First-principles data

1. an NbOI2-type monolayer of NbOBr2, at +1% biaxial strain, uniform polarization reversal at fixed lattice: HSE06 on r2SCAN+rVV10 geometries (remark: not checked against measurements; not at this method's own saddle) switching barrier 70.14 meV per 8-atom cell